Relaxed structures from a DFT study of As on Si's site at the Si core of the Lomer edge dislocation in SiC (F-43m)

They can include metastable forms and reference structures, such as a clean host or a free molecule. Learned potentials proposed many of the starting structures, and made any amorphous part.

The defect in the dipole's cell (AsC280Si279, charge +1), relaxed in r2SCAN:
560
Lattice="15.3561 -15.482 -1.5404 15.3562 15.482 1.5401 0 0 12.3218" pbc="T T T"
Si 15.312 -13.82 0
C 13.916 -12.652 0
C 16.969 -12.724 0
Si 15.748 -9.397 0
Si 18.828 -9.44 0.001
Si 12.738 -9.322 0
Si 9.729 -9.211 0
C 20.432 -8.352 0
C 14.276 -8.265 0
C 17.314 -8.304 0
C 8.187 -8.197 0
C 11.27 -8.209 0
Si 6.648 -5.168 0.002
Si 9.73 -5.17 0.003
Si 12.738 -5.075 0.001
Si 15.735 -4.991 0.001
Si 18.822 -4.948 0
Si 21.967 -4.878 0
Si 25.12 -4.879 0
C 8.189 -4.182 0.006
C 5.182 -4.057 0
C 11.196 -4.061 0.002
C 14.165 -3.908 0.001
C 17.216 -3.861 0
C 20.34 -3.791 0
C 26.748 -3.791 0
C 23.544 -3.693 0
Si 7.045 -1.027 0.025
Si 9.344 -1.036 0.011
Si 4.173 -0.675 0.003
Si 12.204 -0.677 0.003
Si 1.121 -0.583 0.001
Si 15.254 -0.584 0.001
Si 18.357 -0.516 0
Si 28.73 -0.516 0
Si 21.551 -0.365 0
Si 25.536 -0.365 0
C 15.067 -14.906 1.54
Si 14.074 -11.565 1.54
Si 17.123 -11.63 1.54
C 18.76 -10.56 1.54
C 15.664 -10.489 1.54
C 12.677 -10.375 1.54
Si 8.188 -7.188 1.541
Si 11.274 -7.191 1.541
Si 14.289 -7.198 1.54
Si 17.326 -7.193 1.54
Si 20.436 -7.202 1.54
Si 23.543 -7.205 1.54
C 6.641 -6.178 1.541
C 9.735 -6.179 1.542
C 12.778 -6.119 1.541
C 15.788 -6.083 1.54
C 18.867 -6.075 1.54
C 21.988 -6.035 1.54
Si 8.19 -3.177 1.544
Si 5.248 -3.017 1.543
Si 11.129 -3.018 1.543
Si 14.045 -2.823 1.541
Si 17.099 -2.759 1.54
Si 20.258 -2.666 1.54
Si 26.83 -2.667 1.54
Si 23.544 -2.537 1.54
C 6.773 -2.052 1.543
C 9.605 -2.051 1.541
C 3.931 -1.758 1.54
C 12.446 -1.76 1.541
C 15.465 -1.671 1.54
C 18.56 -1.612 1.54
C 28.528 -1.612 1.54
C 21.772 -1.481 1.54
C 25.316 -1.481 1.54
Si 6.238 1.444 1.545
Si 10.142 1.439 1.543
Si 3.046 1.6 1.542
Si 13.33 1.599 1.541
Si 16.419 1.662 1.54
Si 19.439 1.757 1.54
Si 27.648 1.757 1.54
Si 22.255 2.084 1.54
Si 24.832 2.084 1.54
C 8.186 2.41 1.541
C 4.781 2.657 1.54
C 11.595 2.656 1.54
C 14.763 2.758 1.54
C 17.815 2.83 1.54
C 20.701 3.047 1.54
C 26.386 3.047 1.54
C 23.544 3.321 1.54
Si 6.622 5.95 1.541
Si 9.752 5.949 1.541
Si 12.902 6.04 1.541
Si 15.983 6.085 1.54
Si 18.993 6.16 1.54
Si 22.002 6.271 1.54
C 8.187 7.112 1.54
C 11.298 7.129 1.54
C 14.417 7.177 1.54
C 17.455 7.218 1.54
C 20.461 7.274 1.54
Si 18.994 10.408 1.541
Si 12.909 10.533 1.54
Si 15.997 10.492 1.541
C 14.516 11.621 1.54
C 17.568 11.576 1.541
Si 15.312 -13.82 3.08
C 13.916 -12.652 3.081
C 16.969 -12.724 3.081
Si 15.748 -9.397 3.08
Si 18.828 -9.44 3.08
Si 12.738 -9.322 3.08
Si 9.729 -9.211 3.081
C 20.432 -8.352 3.08
C 14.276 -8.265 3.08
C 17.314 -8.304 3.08
C 8.187 -8.197 3.081
C 11.271 -8.209 3.081
Si 6.648 -5.165 3.081
Si 9.728 -5.166 3.081
Si 12.737 -5.074 3.081
Si 15.734 -4.99 3.081
Si 18.822 -4.948 3.08
Si 21.967 -4.878 3.08
Si 25.121 -4.879 3.08
C 8.188 -4.179 3.081
C 5.179 -4.059 3.081
C 11.197 -4.06 3.081
C 14.165 -3.907 3.081
C 17.215 -3.861 3.08
C 20.34 -3.791 3.08
C 26.748 -3.791 3.08
C 23.544 -3.692 3.08
Si 7.04 -1.036 3.081
Si 9.34 -1.038 3.081
Si 4.175 -0.675 3.081
Si 12.202 -0.677 3.081
Si 1.123 -0.583 3.081
Si 15.253 -0.583 3.081
Si 18.357 -0.516 3.081
Si 28.731 -0.516 3.08
Si 21.551 -0.365 3.08
Si 25.536 -0.365 3.08
C 5.899 0.378 3.08
C 10.478 0.377 3.081
C 2.799 0.516 3.081
C 13.577 0.515 3.08
C 16.665 0.576 3.081
C 19.761 0.672 3.081
C 27.326 0.673 3.08
C 22.725 1.068 3.08
C 24.362 1.068 3.08
Si 8.187 3.583 3.081
Si 4.907 3.766 3.081
Si 11.468 3.764 3.081
Si 14.608 3.851 3.081
Si 17.658 3.917 3.081
Si 20.609 4.098 3.081
Si 26.478 4.098 3.08
Si 23.544 4.285 3.08
C 6.596 4.785 3.081
C 9.778 4.784 3.081
C 12.97 4.921 3.081
C 16.067 4.993 3.081
C 19.054 5.107 3.081
C 22.013 5.268 3.081
C 25.074 5.268 3.08
Si 11.295 8.279 3.081
Si 14.405 8.289 3.081
Si 17.443 8.285 3.08
Si 20.458 8.292 3.081
C 9.743 9.447 3.081
C 12.864 9.407 3.081
C 15.944 9.4 3.081
C 18.955 9.364 3.08
Si 14.633 12.723 3.081
Si 17.688 12.66 3.081
C 16.267 13.812 3.081
C 15.067 -14.906 4.621
Si 14.073 -11.565 4.621
Si 17.122 -11.63 4.62
C 18.76 -10.56 4.621
C 15.664 -10.489 4.621
C 12.677 -10.375 4.621
Si 8.187 -7.188 4.62
Si 11.274 -7.191 4.62
Si 14.289 -7.198 4.621
Si 17.326 -7.193 4.62
Si 20.436 -7.202 4.62
Si 23.543 -7.205 4.62
C 6.641 -6.178 4.62
C 9.735 -6.179 4.619
C 12.778 -6.119 4.621
C 15.788 -6.083 4.621
C 18.867 -6.075 4.621
C 21.988 -6.035 4.621
Si 8.19 -3.177 4.617
Si 5.248 -3.017 4.619
Si 11.129 -3.018 4.619
Si 14.045 -2.823 4.62
Si 17.099 -2.759 4.621
Si 20.258 -2.666 4.621
Si 26.83 -2.667 4.621
Si 23.544 -2.537 4.621
C 6.773 -2.052 4.618
C 9.605 -2.051 4.62
C 3.931 -1.758 4.621
C 12.446 -1.76 4.62
C 15.465 -1.671 4.621
C 18.56 -1.612 4.621
C 28.528 -1.612 4.621
C 21.772 -1.481 4.621
C 25.316 -1.481 4.621
Si 6.238 1.444 4.616
Si 10.142 1.439 4.618
Si 3.046 1.6 4.62
Si 13.33 1.599 4.62
Si 16.419 1.662 4.62
Si 19.439 1.757 4.621
Si 27.648 1.757 4.621
Si 22.255 2.084 4.621
Si 24.832 2.084 4.621
C 8.186 2.41 4.62
C 4.781 2.657 4.621
C 11.594 2.656 4.621
C 14.763 2.758 4.621
C 17.815 2.83 4.621
C 20.701 3.047 4.621
C 26.386 3.047 4.621
C 23.544 3.321 4.621
Si 6.622 5.95 4.62
Si 9.752 5.949 4.62
Si 12.902 6.04 4.621
Si 15.983 6.085 4.621
Si 18.993 6.161 4.621
Si 22.002 6.271 4.621
C 8.187 7.112 4.621
C 11.298 7.129 4.621
C 14.417 7.177 4.621
C 17.455 7.218 4.621
C 20.461 7.274 4.621
Si 18.995 10.409 4.621
Si 12.909 10.533 4.621
Si 15.998 10.492 4.621
C 14.516 11.622 4.621
C 17.567 11.576 4.621
Si 7.045 -1.027 6.136
Si 15.311 -13.82 6.16
C 13.915 -12.652 6.161
C 16.968 -12.723 6.161
Si 15.748 -9.397 6.161
Si 18.828 -9.44 6.161
Si 12.738 -9.321 6.161
Si 9.729 -9.211 6.161
C 20.432 -8.352 6.161
C 14.276 -8.265 6.161
C 17.314 -8.304 6.161
C 8.187 -8.197 6.161
C 11.27 -8.209 6.161
Si 6.648 -5.168 6.159
Si 9.73 -5.17 6.158
Si 12.738 -5.075 6.16
Si 15.735 -4.991 6.16
Si 18.822 -4.948 6.161
Si 21.967 -4.878 6.161
Si 25.12 -4.879 6.161
C 8.189 -4.182 6.155
C 5.182 -4.057 6.161
C 11.196 -4.061 6.159
C 14.165 -3.908 6.16
C 17.216 -3.861 6.161
C 20.34 -3.791 6.161
C 26.748 -3.791 6.161
C 23.544 -3.693 6.161
Si 9.344 -1.036 6.151
Si 4.173 -0.675 6.158
Si 12.204 -0.677 6.158
Si 1.121 -0.583 6.16
Si 15.254 -0.584 6.16
Si 18.357 -0.516 6.161
Si 28.73 -0.516 6.161
Si 21.551 -0.365 6.161
Si 25.536 -0.365 6.161
C 5.901 0.38 6.162
C 10.479 0.377 6.16
C 2.799 0.516 6.161
C 13.577 0.515 6.161
C 16.665 0.576 6.161
C 19.761 0.672 6.161
C 27.326 0.673 6.161
C 22.725 1.068 6.161
C 24.362 1.068 6.161
Si 8.186 3.585 6.157
Si 4.906 3.768 6.158
Si 11.467 3.764 6.16
Si 14.608 3.851 6.16
Si 17.657 3.917 6.161
Si 20.609 4.098 6.161
Si 26.478 4.098 6.161
Si 23.543 4.285 6.161
C 6.596 4.785 6.161
C 9.777 4.783 6.161
C 12.97 4.921 6.161
C 16.066 4.993 6.161
C 19.054 5.107 6.161
C 22.013 5.268 6.161
C 25.074 5.268 6.161
Si 11.295 8.279 6.161
Si 14.405 8.289 6.161
Si 17.443 8.285 6.161
Si 20.458 8.292 6.161
C 9.743 9.447 6.161
C 12.864 9.407 6.161
C 15.943 9.4 6.161
C 18.955 9.364 6.161
Si 14.633 12.723 6.161
Si 17.688 12.66 6.16
C 16.267 13.812 6.161
C 15.064 -14.905 7.701
Si 14.073 -11.565 7.701
Si 17.122 -11.63 7.701
C 18.76 -10.559 7.701
C 15.664 -10.489 7.701
C 12.677 -10.375 7.701
Si 8.188 -7.189 7.701
Si 11.275 -7.191 7.701
Si 14.289 -7.198 7.701
Si 17.326 -7.193 7.701
Si 20.436 -7.202 7.701
Si 23.543 -7.205 7.701
C 6.641 -6.178 7.701
C 9.734 -6.178 7.7
C 12.778 -6.119 7.701
C 15.788 -6.083 7.701
C 18.867 -6.075 7.701
C 21.988 -6.035 7.701
Si 8.201 -3.202 7.693
Si 5.235 -3.027 7.701
Si 11.135 -3.027 7.697
Si 14.048 -2.827 7.7
Si 17.1 -2.76 7.701
Si 20.258 -2.667 7.701
Si 26.829 -2.667 7.701
Si 23.543 -2.537 7.701
C 6.778 -2.068 7.677
C 9.601 -2.053 7.698
C 3.931 -1.757 7.702
C 12.446 -1.762 7.699
C 15.465 -1.671 7.701
C 18.56 -1.612 7.701
C 28.528 -1.612 7.701
C 21.772 -1.481 7.701
C 25.316 -1.481 7.701
Si 10.139 1.442 7.692
Si 6.241 1.464 7.68
Si 3.043 1.601 7.699
Si 13.329 1.6 7.699
Si 16.418 1.662 7.701
Si 19.439 1.757 7.701
Si 27.648 1.757 7.701
Si 22.255 2.084 7.701
Si 24.832 2.084 7.701
C 8.181 2.411 7.7
C 4.779 2.658 7.703
C 11.591 2.655 7.702
C 14.761 2.758 7.701
C 17.815 2.83 7.701
C 20.701 3.047 7.701
C 26.386 3.047 7.701
C 23.543 3.321 7.701
Si 9.751 5.949 7.701
Si 6.622 5.95 7.7
Si 12.902 6.04 7.701
Si 15.983 6.085 7.701
Si 18.993 6.16 7.701
Si 22.002 6.271 7.701
C 8.187 7.112 7.701
C 11.298 7.129 7.701
C 14.417 7.177 7.701
C 17.455 7.217 7.701
C 20.461 7.274 7.701
Si 18.994 10.408 7.701
Si 12.909 10.533 7.701
Si 15.997 10.492 7.701
C 14.516 11.621 7.701
C 17.568 11.576 7.701
Si 15.311 -13.82 9.242
C 13.915 -12.652 9.241
C 16.968 -12.723 9.242
Si 15.748 -9.397 9.242
Si 18.828 -9.44 9.242
Si 12.738 -9.321 9.241
Si 9.729 -9.211 9.241
C 20.432 -8.352 9.241
C 14.276 -8.265 9.241
C 17.314 -8.304 9.241
C 8.187 -8.196 9.241
C 11.27 -8.209 9.241
Si 6.647 -5.171 9.242
Si 9.731 -5.171 9.241
Si 12.739 -5.076 9.241
Si 15.735 -4.991 9.241
Si 18.822 -4.948 9.241
Si 21.967 -4.878 9.241
Si 25.12 -4.879 9.241
C 8.188 -4.181 9.242
C 5.18 -4.059 9.242
C 11.196 -4.06 9.241
C 14.165 -3.908 9.241
C 17.216 -3.861 9.241
C 20.34 -3.791 9.241
C 26.747 -3.791 9.241
C 23.544 -3.693 9.241
Si 9.438 -1.083 9.242
As 7.095 -1.014 9.242
Si 4.145 -0.684 9.242
Si 12.224 -0.688 9.241
Si 1.116 -0.584 9.242
Si 15.257 -0.585 9.241
Si 18.357 -0.517 9.241
Si 28.729 -0.516 9.241
Si 21.551 -0.365 9.241
Si 25.536 -0.365 9.241
C 5.873 0.404 9.242
C 10.462 0.385 9.242
C 2.793 0.52 9.242
C 13.577 0.519 9.241
C 16.665 0.577 9.241
C 19.761 0.672 9.241
C 27.325 0.673 9.241
C 22.725 1.068 9.241
C 24.362 1.068 9.241
Si 8.184 3.586 9.242
Si 4.907 3.769 9.242
Si 11.466 3.764 9.242
Si 14.607 3.851 9.241
Si 17.657 3.917 9.241
Si 20.608 4.098 9.241
Si 26.478 4.098 9.241
Si 23.543 4.285 9.241
C 6.596 4.785 9.242
C 9.775 4.782 9.242
C 12.969 4.921 9.241
C 16.066 4.993 9.241
C 19.053 5.107 9.241
C 22.013 5.268 9.241
C 25.074 5.268 9.241
Si 11.295 8.279 9.242
Si 14.404 8.288 9.241
Si 17.442 8.284 9.241
Si 20.457 8.291 9.241
C 9.742 9.447 9.242
C 12.863 9.407 9.242
C 15.943 9.399 9.241
C 18.954 9.364 9.241
Si 14.631 12.722 9.241
Si 17.683 12.657 9.241
C 16.266 13.812 9.241
C 15.067 -14.906 10.782
Si 14.073 -11.565 10.782
Si 17.122 -11.63 10.782
C 18.76 -10.56 10.782
C 15.664 -10.489 10.782
C 12.677 -10.375 10.782
Si 8.188 -7.189 10.782
Si 11.275 -7.191 10.782
Si 14.289 -7.198 10.782
Si 17.326 -7.193 10.782
Si 20.436 -7.202 10.782
Si 23.543 -7.205 10.782
C 6.641 -6.178 10.782
C 9.734 -6.178 10.783
C 12.778 -6.119 10.782
C 15.788 -6.083 10.782
C 18.867 -6.075 10.782
C 21.988 -6.035 10.782
Si 8.201 -3.202 10.79
Si 5.235 -3.027 10.782
Si 11.135 -3.027 10.786
Si 14.048 -2.827 10.783
Si 17.1 -2.76 10.782
Si 20.258 -2.667 10.782
Si 26.829 -2.667 10.782
Si 23.543 -2.537 10.782
C 6.778 -2.068 10.806
C 9.601 -2.053 10.785
C 3.931 -1.757 10.782
C 12.446 -1.762 10.784
C 15.465 -1.671 10.782
C 18.56 -1.612 10.782
C 28.528 -1.612 10.782
C 21.772 -1.481 10.782
C 25.316 -1.481 10.782
Si 10.139 1.442 10.791
Si 6.241 1.464 10.803
Si 3.043 1.601 10.784
Si 13.329 1.6 10.784
Si 16.418 1.662 10.782
Si 19.439 1.757 10.782
Si 27.648 1.757 10.782
Si 22.255 2.084 10.782
Si 24.832 2.084 10.782
C 8.181 2.411 10.783
C 4.779 2.658 10.78
C 11.591 2.655 10.781
C 14.761 2.758 10.782
C 17.815 2.83 10.782
C 20.701 3.047 10.782
C 26.386 3.047 10.782
C 23.543 3.321 10.782
Si 9.751 5.949 10.782
Si 6.622 5.95 10.783
Si 12.902 6.04 10.782
Si 15.983 6.085 10.782
Si 18.993 6.16 10.782
Si 22.002 6.271 10.782
C 8.187 7.112 10.782
C 11.298 7.129 10.782
C 14.417 7.177 10.782
C 17.455 7.217 10.782
C 20.461 7.274 10.782
Si 18.992 10.406 10.782
Si 12.908 10.533 10.782
Si 15.996 10.491 10.782
C 14.516 11.621 10.782
C 17.567 11.575 10.782
C 5.901 0.38 12.321
C 10.479 0.377 12.323
C 2.799 0.516 12.322
C 13.577 0.515 12.322
C 16.665 0.576 12.322
C 19.761 0.672 12.322
C 27.326 0.673 12.322
C 22.725 1.068 12.322
C 24.362 1.068 12.322
Si 8.186 3.585 12.326
Si 4.906 3.768 12.325
Si 11.467 3.764 12.323
Si 14.608 3.851 12.322
Si 17.657 3.917 12.322
Si 20.609 4.098 12.322
Si 26.478 4.098 12.322
Si 23.544 4.285 12.322
C 6.596 4.785 12.322
C 9.777 4.783 12.322
C 12.97 4.921 12.322
C 16.066 4.993 12.322
C 19.054 5.107 12.322
C 22.013 5.268 12.322
C 25.074 5.268 12.322
Si 11.295 8.279 12.322
Si 14.404 8.288 12.322
Si 17.442 8.284 12.322
Si 20.457 8.291 12.322
C 9.742 9.447 12.322
C 12.863 9.407 12.322
C 15.943 9.399 12.322
C 18.954 9.364 12.322
Si 14.631 12.722 12.322
Si 17.683 12.657 12.322
C 16.266 13.812 12.322
